Simulation summary

According to r2SCAN meta-GGA, the (110) surface of V2WRh (space group P4/mmm) (8.6 Å thick layer) has a mean NN distance of 2.523 Å, a geometric slab thickness excluding atomic radii of 6.376 Å and a minimum interatomic distance of 2.453 Å. At the r2SCAN meta-GGA level, CoSbTe (space group P21/c) shows a ΔHf of -0.20 eV/atom. At the r2SCAN meta-GGA level, Ag substituting for Mn in MnAl6 (space group Cmcm) (1 in 6) shows an average DOS within approximately ±0.4 eV of the Fermi level of 0.304 states/eV per atom. At the r²SCAN-L level, Sc2CrC2 (space group C2/m) shows an average DOS within approximately ±0.4 eV of the Fermi level of 0.603 states/eV per atom. According to DFT (PBEsol), In4GaAs4N (space group I4/m) (remark: doubtful: the cell and its end members may not have kept one structure) has an E_mix (ref. In4GaN5 and In4GaAs5, both I4/m) of 90.48 meV per atom. According to EV93, a neutral titanium vacancy (13-fold site) in Ti6NiAl2 (space group P-62m) (27 atoms/cell) has an average DOS within approximately ±0.4 eV of the Fermi level of 1.033 states/eV per atom. At the r2SCAN meta-GGA level, the (100) surface of Hf2PdGe2 (space group P4/mbm) (13.1 Å thick layer) shows an average DOS within approximately ±0.2 eV of the Fermi level of 0.491 states/eV per atom. At the HSE06 hybrid DFT level, LaYTaNbO8 (space group C2) shows a mass density of 6.715 g/cm³, a mean NN distance of 1.963 Å, a unit-cell edge length a of 7.115 Å, a unit cell dimension b of 11.23 Å, a lattice parameter c of 5.104 Å and a conventional unit cell angle β of 130.2 °. At the DFT (PBEsol) level, the (010) surface of IrF4 (space group Fdd2) (9.5 Å thick layer) shows an electron affinity (EA) of 7.08 eV. According to DFT (PBEsol), a scandium dopant on a zirconium site in ZrFe2 (space group I41/amd) (-1.5% (001) epitaxial strain, dopant fraction 1/8) has an average DOS within approximately ±0.4 eV of the Fermi level of 0.953 states/eV per atom, a near-EF spin polarization of -13.98 %, a net spin magnetisation per cell of 22.86 μB and a largest on-site spin moment of 1.688 μB. According to HSE06 hybrid DFT, the (110) surface of K2RuBr6 (space group C2/m) (11.7 Å thick layer) has a calculated VBM–CBM gap of 1.62 eV. According to PBEsol+DMFT, Ti2Ag3AuGa2 (space group P4mm) has a largest long-lived d-shell local moment in the paramagnetic state of 0.612 μB, a maximum equal-time d-shell moment of 1.754 μB and an effective mass enhancement of 1.457.